DFT results

We ran DFT (r2SCAN) on UNpN4 (R-3m) and found that its formation enthalpy is -1.34 eV/atom.
When orthorhombic SrY₂S₃ (Immm) is calculated with DFT (r2SCAN), the formation enthalpy is -2.28 eV/atom.
When orthorhombic Hf₃O₃N₂ (Cmc2₁) is calculated with DFT (r2SCAN), the formation enthalpy is -2.90 eV/atom.
We ran DFT (r2SCAN) on La2Ni3PdSn4 (P-4m2) and found that its formation enthalpy is -0.64 eV/atom.
When orthorhombic HfZrRh (Cmcm) is calculated with DFT (r2SCAN), the formation enthalpy is -0.62 eV/atom.
We ran r2SCAN+U on orthorhombic Mn₂O(PO₄) (Pnma) and found that its formation enthalpy is -2.32 eV/atom.
When C12H18N2O3S (P-1) is calculated with r2SCAN+rVV10, the formation enthalpy is -0.27 eV/atom.
When rhombohedral Rb₃TlCe₃Se₈ (R3̄m) is calculated with r2SCAN+rVV10, the formation enthalpy is -1.61 eV/atom.
We ran DFT (r2SCAN) on Zn3In2O6 (R3m) and found that its formation enthalpy is -1.65 eV/atom.
When cubic ordered Sr₀.₅Ca₀.₅Zr₀.₅Ti₀.₅O₃ (F4̄3m) is calculated with DFT (r2SCAN), the formation enthalpy is -3.44 eV/atom.
When monoclinic K₃Sr₂PtO₆ (C2/m) is calculated with DFT (r2SCAN), the formation enthalpy is -1.79 eV/atom.
We ran DFT (r2SCAN) on Sc2Au8Zn (Immm) and found that its formation enthalpy is -0.50 eV/atom.
When Co(C10H8N2)(C2O4) (C2) is calculated with r2SCAN+rVV10, the formation enthalpy is -0.30 eV/atom.
When tetragonal SrCa₂LaPd (P4/mmm) is calculated with DFT (r2SCAN), the formation enthalpy is -0.31 eV/atom.
We ran DFT (r2SCAN) on tetragonal Ti₂TaZn (P4/mmm) and found that its formation enthalpy is -0.08 eV/atom.
When tetragonal WFe₂Ir (I4̄m2) is calculated with DFT (r2SCAN), the formation enthalpy is -0.01 eV/atom.
When TiNb3Ga2 (Cmmm) is calculated with DFT (r2SCAN), the formation enthalpy is -0.31 eV/atom.
We ran r2SCAN+rVV10 on monoclinic Ba₄SnI₄ (C2/m) and found that its formation enthalpy is -1.65 eV/atom.
We ran DFT (r2SCAN) on tetragonal SrVCoP₂ (I4̄m2) and found that its formation enthalpy is -0.91 eV/atom.
We ran r2SCAN+rVV10 on Na2AgPaCl8 (P2/m) and found that its formation enthalpy is -1.87 eV/atom.
When tetragonal FrLiMgTe₂ (I4̄m2) is calculated with r2SCAN+rVV10, the formation enthalpy is -1.25 eV/atom.
We ran r2SCAN+rVV10 on cubic Rb₂LiCmBr₆ (Fm3̄m) and found that its formation enthalpy is -1.98 eV/atom.
We ran DFT (r2SCAN) on monoclinic Sr₅Ni₂Zn₅ (C2/m) and found that its formation enthalpy is -0.13 eV/atom.
When Ba8Bi6O21 (P-1) is calculated with DFT (r2SCAN), the formation enthalpy is -2.06 eV/atom.
We ran DFT (r2SCAN) on orthorhombic IrPdB (Fdd2) and found that its formation enthalpy is -0.31 eV/atom.
When C13H14AgBF4N2S2 (P-1) is calculated with r2SCAN+rVV10, the formation enthalpy is -0.45 eV/atom.
We ran DFT (r2SCAN) on tetragonal aluminum niobate (I4₁md) and found that its formation enthalpy is -3.03 eV/atom.
When monoclinic Rb₂LaScSe₄ (P2/m) is calculated with r2SCAN+rVV10, the formation enthalpy is -1.94 eV/atom.
We ran DFT (r2SCAN) on Tl2Pt5S6 (P21/c) and found that its formation enthalpy is -0.55 eV/atom.
We ran r2SCAN+U on trigonal Cs₃Li₂NpBr₉ (P3̄m1) and found that its formation enthalpy is -1.87 eV/atom.
We ran DFT (r2SCAN) on hexagonal CrNi₆Rh (P6̄m2) and found that its formation enthalpy is 0.04 eV/atom.
We ran DFT (r2SCAN) on orthorhombic CoNi (Pnma) and found that its formation enthalpy is -0.02 eV/atom.